{"formula": "CsHgInCl6", "sg": "No. 149", "xc": "PET-OMat-S (machine-learned potential)", "lowest q = 0 optical phonon frequency ν_opt (minus sign if imaginary) [1/cm]": 35.07}
{"formula": "FeCoNi3", "sg": "No. 63", "xc": "MACE-MPA-0 (machine-learned potential)", "lowest q = 0 optical phonon frequency ν_opt (minus sign if imaginary) [1/cm]": 121.2}